{"compound": "Sn2MgO5", "space_group": "Cmcm, no. 63", "method": "HSE06", "E_form [eV per atom]": -1.93}
{"compound": "LiCoGa2", "space_group": "Fm-3m", "method": "r²SCAN+rVV10, for the best-conducting or the mean polarisation", "remark": "above a zero of ε1 at 1.93 eV that is too damped to count", "ħω_p of the lowest plasmon (most conductive polarisation or polarisation average) [eV]": 14.92}
{"compound": "MoTi23N25Br12F11", "space_group": "Pmm2, no. 25", "method": "r²SCAN+rVV10", "E_form [eV per atom]": -1.95}
{"compound": "SbSiTe3", "space_group": "R-3", "system": "temperature: 600, bands: hse06, carriers: electrons, doping: 19", "method": "perturbation theory (r²SCAN)", "ε∞ (AMSET input)": 15.7}
{"compound": "sodium lutetium tetrafluoride", "space_group": "C2/m, no. 12", "method": "r2SCAN", "E_form [eV per atom]": -3.92}
{"compound": "TiSiS", "space_group": "P4/nmm, no. 129", "method": "r2SCAN", "computed bandgap [eV]": 0.00}
{"compound": "SnTiO4", "space_group": "Cmmm, no. 65", "method": "r2SCAN", "G [GPa]": 109, "Young's modulus (Y) [GPa]": 280}
{"compound": "zinc-blende indium(III) antimonide", "system": "(100) surface plane", "method": "r²SCAN+rVV10", "surface energy per unit area [J/m²]": 0.67}
{"compound": "Ra2FeWO6", "space_group": "I4/mmm", "method": "r²SCAN+U", "highest magnetic moment on any atom [μ_B]": 3.46, "Js [T]": 0.00, "min(E_non-FM) − EFM [meV per magnetic atom]": -7}
{"compound": "BaCaMgCd6P6", "space_group": "P312", "method": "r2SCAN", "E_form [eV per atom]": -0.56}
{"compound": "NaScSi", "space_group": "P4/nmm", "method": "r2SCAN", "E_form [eV per atom]": -0.31}
{"compound": "Fe2Al2As2O9", "space_group": "Pbam", "method": "r²SCAN+U", "calculated density [g/cc]": 4.11, "energy above the lowest-energy combination of other phases [meV/atom]": 45}
{"compound": "In17ScN18", "space_group": "R3m, no. 160", "system": "temperature: 300, grain: 20", "method": "Boltzmann equation in r²SCAN+rVV10", "directionally averaged lattice thermal conductivity κL at 300 K from the r2SCAN phonon BTE [W/m·K]": 57.72, "lattice contribution to the thermal conductivity along the least conducting axis at 300 K, calculated by solving the BTE with the r²SCAN functional [W/m·K]": 54.93, "κL anisotropy (max/min) at 300 K from the r²SCAN phonon BTE": 1.15, "mean phonon Γ/ω at 300 K (r2SCAN BTE) [%]": 0.23, "r²SCAN+rVV10 κl,avg at T = 300 K and grain size d = 20 nm [W/m·K]": 7.29}
{"compound": "Mg3Al8Si3P14", "space_group": "P1", "method": "PBEsol", "average volume per atom [A^3/atom]": 20.6}
{"compound": "Ga2Cu3Y", "space_group": "P6/mmm, no. 191", "method": "r2SCAN", "calculated density [g/cc]": 7.41, "energy above the lowest-energy combination of other phases [meV/atom]": 62, "cohesive energy Ec [eV per atom]": 3.93, "density of states at the Fermi level [per eV per atom]": 0.42}
{"compound": "InAg", "space_group": "Pm-3m, no. 221", "system": "(111) surface plane", "method": "r²SCAN+rVV10", "remark": "perhaps lowered by a distortion", "surface energy per unit area [J/m²]": 0.57}